DFT results

The Hᵢ–Oᵢ complex in β-Ga₂O₃ (C2/m) (net spin 1 μB at charge +2 and 0 μB at charge +1) was studied in HISS (remark: the pair isn't bound at some charges; this method missed its lab check), where its ε(+2/+1) − E_v equals 1.41 eV and its E_c − ε(+2/+1) equals 3.98 eV.